Sc4Ru3Si, thin (110)-oriented layer, thickness ≈ 9 Å, indices referred to the ordered cell
functional: DFT (LDA)
workfunction: 4.34 eV

NiIn6Bi2 (P-62m), (10-10) surface plane, 6.9 Å slab
functional: HISS
workfunction: 4.34 eV

TaRu5Si4 (P4/mmm), (110) surface, 8.2 Å film
functional: hybrid DFT (HSE06)
workfunction: 4.83 eV

Pd4AgO8 (C2/m), (110) surface plane, 15.6 Å slab
functional: HSE12s
workfunction: 7.37 eV

In2Ge (Fm-3m), (110) surface plane, 4.8 Å slab
functional: DFT (r2SCAN)
workfunction: 4.35 eV

CaZnGe (P-62m), (10-10) surface, 11.9 Å film
functional: DFT (r2SCAN)
workfunction: 2.69 eV

Ba3Sr2Ca (Cmmm), (100) surface plane, 13.3 Å slab
functional: DFT (r2SCAN)
workfunction: 2.41 eV

Fe4Pt2Pd2Ni (C2/m), (100) surface plane, 10.7 Å slab
functional: DFT (r2SCAN)
workfunction: 4.42 eV

AuAg6Zn2 (C2/m), (001) surface plane, 9.5 Å slab
functional: DFT (r2SCAN)
workfunction: 4.29 eV

Co3PtNi2, thin (100)-oriented layer, thickness ≈ 11 Å, indices referred to the ordered cell, Cu substituted for the outermost Ni
functional: BEEF-vdW
workfunction: 4.61 eV

L21 TiNi2Ga, (110) surface plane, 8.2 Å slab
functional: HLE17
workfunction: 4.46 eV

Ca6Mg5Al (Immm), (001) surface plane, 8.2 Å slab
functional: hybrid DFT (HSE06)
workfunction: 3.20 eV

NiAgCu2 (R3m), (11-20) surface, 5.2 Å film
functional: DFT (r2SCAN)
remark: doubtful
workfunction: 4.27 eV

Ba3Ag5, thin (110)-oriented layer, thickness ≈ 9 Å, Sr substituted for the outermost Ba
functional: hybrid DFT (HSE06)
workfunction: 2.82 eV

Ca2YZn3 (P4/mmm), (110) surface, 10.1 Å film
functional: DFT (PBEsol)
workfunction: 3.27 eV

CaY3Bi4 (P2/c), (010) surface plane, 8.8 Å slab
functional: r2SCAN+SOC
workfunction: 4.03 eV

Sr2IrN2 (I4/mmm), (001) surface plane, 12.4 Å slab
functional: DFT (PBEsol)
workfunction: 1.80 eV

BaIn4Ge2 (P4_2/mnm), (001) surface plane, 11.2 Å slab
functional: SOGGA
workfunction: 3.69 eV

TaMo6 (R-3m), (10-11) surface, 7.6 Å film
functional: DFT (LDA)
workfunction: 3.87 eV

Hf2Ru (P4/mmm), (101) surface plane, 12.3 Å slab
functional: optPBE-vdW
workfunction: 4.05 eV

YAu8Al2 (C2/m), (110) surface plane, 4.0 Å slab
functional: hybrid DFT (HSE06)
workfunction: 4.45 eV

ZrPt5Zn4 (P4/mmm), (110) surface plane, 6.1 Å slab
functional: DFT (PBEsol)
workfunction: 4.59 eV

Ir4Ni (R-3m), (10-11) surface plane, 4.6 Å slab
functional: DFT (r2SCAN)
workfunction: 5.34 eV

Zr2Sn (I4/mcm), (101) surface, 10.9 Å film
functional: HISS
workfunction: 3.59 eV

Nb8In (I4/mmm), (110) surface plane, 6.9 Å slab
functional: DFT (PBEsol)
workfunction: 4.66 eV

InBP2 (R3m), (11-20) surface plane, 5.4 Å slab
functional: DFT (PBEsol)
workfunction: 4.89 eV

Ca8Mg2Rh (C2/m), (001) surface plane, 6.7 Å slab
functional: r2SCAN+SOC
workfunction: 3.04 eV

Sc5CoAg4 (P4/mmm), (101) surface plane, 9.6 Å slab
functional: DFT (PBEsol)
workfunction: 3.59 eV

Nb4Ru5Ni (C2/m), (110) surface plane, 8.0 Å slab
functional: DFT (PBEsol)
workfunction: 4.18 eV

Rh2O3(II)-type Fe2O3, (100) surface plane, 10.3 Å slab
functional: DFT (PBEsol)
remark: doubtful
workfunction: 4.61 eV
observed: Fe2O3 (R-3c): work function 5.4 eV

Pd2NiTe4 (C2/m), (110) surface plane, 7.6 Å slab
functional: BLYP
workfunction: 4.44 eV

LaTiSb2 (P4/nmm), (101) surface plane, 11.9 Å slab
functional: HSEsol
workfunction: 4.11 eV